Simulation summary

Compound; System; Functional; Remark; Result
SiO2(101) (α-cristobalite, 4.9 single silanols/nm²); "band of the bend of OH bonded to Si (mixed with the Si-O stretch of OH bonded to Si; motion of the slab's own bonds; one mode per cell) at the reacting site before the step O-H* + InMe3 → O-InMe2* + CH4, computational cell 1.6 nm² in area"; DFT (PBEsol); such values missed their lab check in r2SCAN+rVV10; harmonic vibrational wavenumber ν̃ 991 cm-1
β-Si3N4(0001) with 6.0 NH2 and 6.0 NH per nm²; "band of the twist of NH2 bonded to Hf and Si (mixed with the rock of NH2 bonded to Hf and Si; the lower in wavenumber of 2 such; 2 modes per cell) at the reacting site after the step N-HfCl3* + N2H4 → N-HfCl2(NHNH2)* + HCl (earlier: HfCl4 binds at N-H and loses Cl as HCl), 1.5 nm² cell"; r2SCAN+rVV10; "such values missed their lab check in r2SCAN+rVV10; the product may have lower forms"; "intensity-weighted mean harmonic frequency 885 cm-1; harmonic frequency of the deuterated isotopologue (D replacing H) 716 cm-1"
hydroxyl-covered (0001) face of alpha-Al2O3 with 15.3 bridged OH groups/nm²; "band of the O-H stretch of weakly hydrogen-bonded OH bonded to two Al (the higher in wavenumber of 2 such; one mode per cell) at the reacting site before the step O-SiMe3* + ZnEt2 → O-ZnEt* + SiMe3Et (earlier: SiMe3(NMe2) binds at O-H and loses NMe2 as HNMe2), computational cell 1.4 nm² in area"; r2SCAN+rVV10; such values missed their lab check in r2SCAN+rVV10; "harmonic vibrational wavenumber ν̃ 3890 cm-1; harmonic frequency of the deuterated isotopologue (D replacing H) 2831 cm-1"
pristine Ru(0001); "band of the C-O stretch of CO bonded to W (the higher in wavenumber of 2 such; one mode per cell) at the reacting site after the step W(CO)6 → W(CO)5* + CO*, computational cell 1.0 nm² in area"; DFT (PBEsol); "such values missed their lab check in r2SCAN+rVV10; the product may have lower forms"; harmonic vibrational wavenumber ν̃ 2068 cm-1